Crystal  Symmetry  Case  Functional  Remark  Isotropic ⁶⁹Ga hyperfine coupling a [MHz]  Axial ⁶⁹Ga hyperfine coupling b (A∥ = a + 2b) [MHz]
wurtzite gallium(III) nitride  #186  nitrogen monovacancy complexed with germanium at the gallium position, charge +1, spin 1/2, about C3v symmetry, nucleus: Ga with 4 N at 1.94 to 1.97 Å, 3.23 Å from the atom with the most spin, mean of 3 alike  HSE06  the isotropic part lacks core polarization  33.9  3.68
monoclinic gallium(III) oxide  -  interstitial lithium atom complexed with lithium at the gallium position, charge 0, spin 1/2, on the Ga site with 4 O at a mean 1.84 Å, about C1 symmetry, nucleus: Ga with 6 O at 1.93 to 2.06 Å, 2.0 Å from the atom with the most spin  DD-PBE0 on HSE06 geometries  a lower, rearranged state exists; the isotropic part lacks core polarization  -62.4  0.36
zinc-blende GaAs  F-43m  interstitial W, charge +2, spin 1, about C3v symmetry, nucleus: Ga with 4 As at 2.44 to 2.50 Å, 4.69 Å from the atom with the most spin, mean of 3 alike  PBEsol on HSE06 geometries  the isotropic part lacks core polarization  -6.42  -0.29